[transition-state theory on r2SCAN+rVV10] Cu2O(100) with bridging OH at an areal density of 5.6/nm², standing in for copper's native oxide, reaction HfCp2Me2 → Hf(C5H5)2Me* + Me* (with one of the surface's OH pulled off it and onto the Hf in the product's settled form, so that the unit has no bond to the surface; HfCp2Me2 = bis(cyclopentadienyl)dimethylhafnium), 1.43 nm² cell, gas at 10 Pa (remark: this method missed its lab check on sticking probabilities; with estimated vibrations): log10 of the frequency factor for reaction of the adsorbed molecule in s⁻¹ at 250 °C = 11.1, log10 of the forward rate constant from the adsorbed state (s⁻¹) at 250 °C = 3.4
[transition-state theory on r2SCAN+rVV10] a-SiO2 with a surface OH coverage of 4.1 per nm², reaction O-[C3H9Si]* + Ru(acac)2(CO)2 → O-Ru(acac)(CO)2* + [C3H9Si]acac (Ru(acac)2(CO)2 = bis(acetylacetonato)dicarbonylruthenium) at a full inhibitor layer of (dimethylamino)trimethylsilane (bound by SiMe3(NMe2) + H* → SiC3H9* + C2H7N; 2.8 per nm²), 1.45 nm² cell, gas at 10 Pa (remark: not checked against measurements; from a constrained structure, not a true saddle; one patch of a glass that a learned potential made; the slab has a lower form; with estimated vibrations): log10 of the frequency factor for reaction of the adsorbed molecule in s⁻¹ at 250 °C = 10.7, log10 of the forward rate constant from the adsorbed state (s⁻¹) at 250 °C = -25.8
[transition-state theory on r2SCAN+rVV10] a-Al2O3 with a surface OH coverage of 7.2 per nm², reaction WF6 → WF5* + F* at a full inhibitor layer of acetic acid (bound by AcOH + OH* → C2H3O2* + H2O; 5.4 per nm²), 1.11 nm² cell, gas at 10 Pa (remark: not checked against measurements; from a constrained structure, not a true saddle; one patch of a glass that a learned potential made; the reference layer relaxed to a lower form; the slab has a lower form; with estimated vibrations): log10 of the frequency factor for reaction of the adsorbed molecule in s⁻¹ at 400 °C = 12.9, log10 of the forward rate constant from the adsorbed state (s⁻¹) at 400 °C = -0.8
[transition-state theory on r2SCAN+rVV10] amorphous Si3N4 with 4.3 NH2 and 4.3 NH per 100 Å² of surface, reaction [C6H5S]* + Ru(tmm)(CO)3 → [C6H5S]Ru(tmm)(CO)2* + CO (Ru(tmm)(CO)3 = tricarbonyl(trimethylenemethane)ruthenium) at a full inhibitor layer of benzenethiol (bound by PhSH + NH2* → C6H5S* + NH3; 3.4 per nm²), 1.16 nm² cell, gas at 10 Pa (remark: not checked against measurements; a higher saddle may lie on the way; an unconfirmed saddle; its edge-sharing tetrahedra may be unusually reactive; one patch of a glass that a learned potential made; the slab has a lower form; with estimated vibrations): log10 of the frequency factor for reaction of the adsorbed molecule in s⁻¹ at 250 °C = 13.5, log10 of the forward rate constant from the adsorbed state (s⁻¹) at 250 °C = -16.4
[transition-state theory on r2SCAN+rVV10] Si(100)-(2×1), with one H on each dimer atom, reaction Si-H* + Hf(MeCp)2Me(OMe) → Si-Me* + HfH(MeCp)2(OMe) (Hf(MeCp)2Me(OMe) = methoxo(methyl)bis(methylcyclopentadienyl)hafnium), 1.18 nm² cell, gas at 10 Pa (remark: this method missed its lab check on sticking probabilities; with estimated vibrations): log10 of the frequency factor for reaction of the adsorbed molecule in s⁻¹ at 250 °C = 11.9, log10 of the forward rate constant from the adsorbed state (s⁻¹) at 250 °C = -1.8
[transition-state theory on r2SCAN+rVV10] clean ruthenium (0001) surface, reaction RuO4 → RuO4* (between the inhibitors) at a full inhibitor layer of butanethiol (bound by BuSH → C4H9S* + ½ H2; 5.7 per nm²), 1.57 nm² cell, gas at 10 Pa (remark: not checked against measurements; each molecule is taken to wait as the bound ion; from a constrained structure, not a true saddle; the adsorbed precursor is ionized, so this holds only at about one per cell; the inhibitors move aside, over an unknown barrier; the top may be a constrained point on the way into the layer; with estimated vibrations): log10 of the frequency factor for reaction of the adsorbed molecule in s⁻¹ at 250 °C = 12.1, log10 of the forward rate constant from the adsorbed state (s⁻¹) at 250 °C = -1.8
[transition-state theory on r2SCAN+rVV10] clean TiN(100), reaction AlHMe2 → C2H6Al* + H* (by C-H scission, with the H going to the surface's N; AlHMe2 = hydridodimethylaluminium), 1.16 nm² cell, gas at 10 Pa (remark: this method missed its lab check on sticking probabilities; with estimated vibrations): log10 of the frequency factor for reaction of the adsorbed molecule in s⁻¹ at 250 °C = 12.5, log10 of the forward rate constant from the adsorbed state (s⁻¹) at 250 °C = -1.1
[transition-state theory on r2SCAN+rVV10] clean copper (111) surface, reaction RuO4 → RuO4* (between the inhibitors) at a full inhibitor layer of trichloro(propyl)silane (bound by Si(nPr)Cl3 → SiC3H7Cl2* + Cl*; 2.0 per nm²), 1.48 nm² cell, gas at 10 Pa (remark: not checked against measurements; from a constrained structure, not a true saddle; the inhibitors move aside, over an unknown barrier; the top may be a constrained point on the way into the layer; with estimated vibrations): log10 of the frequency factor for reaction of the adsorbed molecule in s⁻¹ at 250 °C = 12.1, log10 of the forward rate constant from the adsorbed state (s⁻¹) at 250 °C = 9.2
[transition-state theory on r2SCAN+rVV10] AlN(0001) surface (3/4 ML NH2 + 1/4 ML NH3 atop Al) bearing N-MoOCl3* formed from N-H* and MoOCl4 with release of HCl, reaction MoOCl3* + H2 → MoHCl3(OH)*, 1.00 nm² cell, gas at 10 Pa (remark: not checked against measurements; the polar slab has an unscreened field; the precursor's own reaction is doubtful; the reference surface relaxed to a lower form; with estimated vibrations): log10 of the frequency factor for reaction of the adsorbed molecule in s⁻¹ at 250 °C = 10.1, log10 of the forward rate constant from the adsorbed state (s⁻¹) at 250 °C = -8.8
[transition-state theory on r2SCAN+rVV10] a-HfO2 with a surface OH coverage of 6.7 per nm², reaction MeSH → SMe* + H* (by S-H scission; MeSH = methanethiol), 1.19 nm² cell, gas at 10 Pa (remark: this method missed its lab check on sticking probabilities; one patch of a glass that a learned potential made; other bonds change too; with estimated vibrations): log10 of the frequency factor for reaction of the adsorbed molecule in s⁻¹ at 250 °C = 13.5, log10 of the forward rate constant from the adsorbed state (s⁻¹) at 250 °C = 10.1
[transition-state theory on r2SCAN+rVV10] clean tungsten (110) surface, reaction Hf(NMe2)4 → Hf(NMe2)3* + NMe2* (Hf(NMe2)4 = tetrakis(dimethylamido)hafnium) at a full inhibitor layer of 1,3-dimethylimidazol-2-ylidene (bound by IMe → C5H7N2* + ½ H2; 3.4 per nm²), less one molecule per cell,, 1.48 nm² cell, gas at 10 Pa (remark: not checked against measurements; with estimated vibrations): log10 of the frequency factor for reaction of the adsorbed molecule in s⁻¹ at 250 °C = 8.2, log10 of the forward rate constant from the adsorbed state (s⁻¹) at 250 °C = -9.5
[transition-state theory on r2SCAN+rVV10] Mo native oxide, modeled as a-MoO3 with 4.1 OH/nm², reaction [C6H6N]* + MoCl5 → Cl* + [C6H6N]MoCl4 at a full inhibitor layer of aniline (bound by aniline + OH* → C6H6N* + H2O; 2.7 per nm²), 1.46 nm² cell, gas at 10 Pa (remark: not checked against measurements; from a constrained structure, not a true saddle; one patch of a glass that a learned potential made; with estimated vibrations): log10 of the frequency factor for reaction of the adsorbed molecule in s⁻¹ at 400 °C = 13.2, log10 of the forward rate constant from the adsorbed state (s⁻¹) at 400 °C = 2.1